## orthorhombic Sr$_{4}$Mn$_{3}$O$_{10}$ (strontium manganese oxide) [Cmce]
r2SCAN+U results
reduction limit against Li: 2.42 V
capacity for Li of the first step of reduction: 34 mAh/g